Calculated properties

Q: What does r²SCAN+rVV10 give for Ti(0001) on LiTaO3(11−20) (lithium niobate structure) (remark: this method failed its lab check)?
A: The work of separation is 2.89 J/m², the work of adhesion (at most twice the metal's surface energy) is 2.89 J/m² and the contact angle is 78 degrees.

Task: estimate the r²SCAN+rVV10 result for I-42d SiO2(110) on I41/a SrZnF4(101).
Answer: work of separation 0.74 J/m² and interface dipole -0.13 eV